First-principles data

Task: estimate the a model fitted to full electron-phonon transport (PBEsol, on bands fitted to HSE06's) result for rhombohedral Dy1 Se2 Tl1 [R-3m].
Answer: maximum n-type power factor (direction-averaged, from a model fitted to full matrix elements) 9.9 μW/(cm K²)

Q: What does a model fitted to full electron-phonon transport (PBEsol, on bands fitted to HSE06's) give for pyrite-type germanium dioxide (carriers: electrons)?
A: The maximum n-type power factor (direction-averaged, from a model fitted to full matrix elements) is 6.9 μW/(cm K²).

Q: What does a model fitted to full electron-phonon transport (PBEsol, on bands fitted to HSE06's) give for orthorhombic Mg1 O3 Zn2 [Immm] (carriers: electrons)?
A: The maximum n-type power factor (direction-averaged, from a model fitted to full matrix elements) is 4.3 μW/(cm K²).

Task: estimate the a model fitted to full electron-phonon transport (PBEsol, on bands fitted to HSE06's, with spin-orbit coupling) result for trigonal platinum disulfide [P-3m1] (carriers: electrons) (remark: not converged).
Answer: maximum n-type power factor (direction-averaged, from a model fitted to full matrix elements) 72 μW/(cm K²)

Task: estimate the a model fitted to full electron-phonon transport (PBEsol, on bands fitted to HSE06's, with spin-orbit coupling) result for c-Zr3N4 [I-43d] (carriers: electrons).
Answer: maximum n-type power factor (direction-averaged, from a model fitted to full matrix elements) 27 μW/(cm K²)

Q: What does a model fitted to full electron-phonon transport (PBEsol, on bands fitted to HSE06's) give for rhombohedral Ga1 In3 O6 [R3] (carriers: electrons)?
A: The maximum n-type power factor (direction-averaged, from a model fitted to full matrix elements) is 4.8 μW/(cm K²).

Task: estimate the a model fitted to full electron-phonon transport (PBEsol, on bands fitted to HSE06's, with spin-orbit coupling) result for cubic Cd1 Te4 Zn3 [P-43m] (carriers: electrons).
Answer: maximum n-type power factor (direction-averaged, from a model fitted to full matrix elements) 8.3 μW/(cm K²)

Task: estimate the a model fitted to full electron-phonon transport (PBEsol, on bands fitted to HSE06's, with spin-orbit coupling) result for rhombohedral Rb1 Rh1 Te2 [R-3m] (carriers: electrons).
Answer: maximum n-type power factor (direction-averaged, from a model fitted to full matrix elements) 62 μW/(cm K²)

Task: estimate the a model fitted to full electron-phonon transport (PBEsol, on bands fitted to HSE06's, with spin-orbit coupling) result for zinc blende germanium carbide (carriers: both) (remark: not converged).
Answer: maximum n-type power factor (direction-averaged, from a model fitted to full matrix elements) 61 μW/(cm K²) and optimal orientation-averaged p-type S²σ from a model fitted to full e-ph matrix elements 83 μW/(cm K²)

Task: estimate the a model fitted to full electron-phonon transport (PBEsol, on bands fitted to HSE06's) result for tetragonal Al1 Cu1 Hg1 S4 Zn1 [I-4] (carriers: electrons).
Answer: maximum n-type power factor (direction-averaged, from a model fitted to full matrix elements) 4.7 μW/(cm K²)

Q: What does a model fitted to full electron-phonon transport (PBEsol, on bands fitted to HSE06's) give for tetragonal magnesium tin nitride [I-42d]?
A: The maximum n-type power factor (direction-averaged, from a model fitted to full matrix elements) is 13 μW/(cm K²).

Q: What does a model fitted to full electron-phonon transport (PBEsol, on bands fitted to HSE06's, with spin-orbit coupling) give for tetragonal H4 K2 Pt1 [P4/mmm] (carriers: electrons)?
A: The maximum n-type power factor (direction-averaged, from a model fitted to full matrix elements) is 3.5 μW/(cm K²).

Q: What does a model fitted to full electron-phonon transport (PBEsol, on bands fitted to HSE06's) give for orthorhombic rubidium peroxide [Immm] (carriers: electrons)?
A: The maximum n-type power factor (direction-averaged, from a model fitted to full matrix elements) is 2.3 μW/(cm K²).

Task: estimate the a model fitted to full electron-phonon transport (PBEsol, on bands fitted to HSE06's) result for rutile tin dioxide.
Answer: maximum n-type power factor (direction-averaged, from a model fitted to full matrix elements) 4.6 μW/(cm K²)

Q: What does a model fitted to full electron-phonon transport (PBEsol, on bands fitted to HSE06's) give for rhombohedral Bi1 O3 Tb1 [R3c]?
A: The maximum n-type power factor (direction-averaged, from a model fitted to full matrix elements) is 5.3 μW/(cm K²).

Q: What does a model fitted to full electron-phonon transport (PBEsol, on bands fitted to HSE06's, with spin-orbit coupling) give for 2H-molybdenum disulfide [P6<sub>3</sub>/mmc] (carriers: electrons)?
A: The maximum n-type power factor (direction-averaged, from a model fitted to full matrix elements) is 53 μW/(cm K²).

Q: What does a model fitted to full electron-phonon transport (PBEsol, on bands fitted to HSE06's) give for tetragonal Be1 C4 N2 Si5 [P-4m2] (carriers: electrons)?
A: The maximum n-type power factor (direction-averaged, from a model fitted to full matrix elements) is 87 μW/(cm K²).

Task: estimate the a model fitted to full electron-phonon transport (PBEsol, on bands fitted to HSE06's) result for rock salt barium oxide (carriers: electrons).
Answer: maximum n-type power factor (direction-averaged, from a model fitted to full matrix elements) 5.9 μW/(cm K²)

Task: estimate the a model fitted to full electron-phonon transport (PBEsol, on bands fitted to HSE06's, with spin-orbit coupling) result for orthorhombic As1 Cd2 In1 S2 [Imm2] (carriers: electrons).
Answer: maximum n-type power factor (direction-averaged, from a model fitted to full matrix elements) 7.0 μW/(cm K²)

Task: estimate the a model fitted to full electron-phonon transport (PBEsol, on bands fitted to HSE06's) result for trigonal boron monosulfide [P-3m1] (carriers: electrons) (remark: not converged).
Answer: maximum n-type power factor (direction-averaged, from a model fitted to full matrix elements) 74 μW/(cm K²)

Q: What does a model fitted to full electron-phonon transport (PBEsol, on bands fitted to HSE06's) give for zinc blende GeSi?
A: The maximum n-type power factor (direction-averaged, from a model fitted to full matrix elements) is 82 μW/(cm K²).

Q: What does a model fitted to full electron-phonon transport (PBEsol, on bands fitted to HSE06's) give for ZnH2 [P42/mnm] (carriers: electrons)?
A: The maximum n-type power factor (direction-averaged, from a model fitted to full matrix elements) is 42 μW/(cm K²).

Task: estimate the a model fitted to full electron-phonon transport (PBEsol, on bands fitted to HSE06's, with spin-orbit coupling) result for orthorhombic Al2 Cu2 Se1 Te3 [Fmm2] (carriers: electrons).
Answer: maximum n-type power factor (direction-averaged, from a model fitted to full matrix elements) 14 μW/(cm K²)

Task: estimate the a model fitted to full electron-phonon transport (PBEsol, on bands fitted to HSE06's) result for CsNdSb4O12 [P-31m] (carriers: electrons).
Answer: maximum n-type power factor (direction-averaged, from a model fitted to full matrix elements) 1.9 μW/(cm K²)